| formula | space group | case | method | E_vac − E_F [eV] |
|---|---|---|---|---|
| (10-17) YHfN₂ surface | #166 | - | r2SCAN meta-GGA | 2.59 |
| Sc3C2 | C2/m | (10-1) surface | r2SCAN meta-GGA | 2.91 |
| Y3Ni2CuSi5S | Pmmn | (001) surface, no spin | r2SCAN meta-GGA | 4.35 |
| HgGeSe | P21/m | (10-1) surface | r2SCAN+rVV10 | 4.38 |
| (201) Ir₃Si₄ surface | #62 | - | r2SCAN meta-GGA | 4.56 |
| ZrTiSi3Se | Cmcm | (010) surface | r2SCAN meta-GGA | 4.91 |
| (11-20) HoScRe₃Os surface | #186 | - | r2SCAN meta-GGA | 4.00 |
| CsCl-type RuSi | Pm-3m | (100) surface | DFT (PBEsol) | 4.62 |
| (110) ScAsS surface | #129 | - | r2SCAN meta-GGA | 4.47 |
| SrLa8Zr7N16 | P-1 | (31-2) surface | r2SCAN meta-GGA | 1.54 |
| CoNiAl2 | Fm-3m | (110) surface | r2SCAN meta-GGA | 4.84 |
| (010) CrB-type ThCo surface | - | ISPIN = 1 | r2SCAN meta-GGA | 2.69 |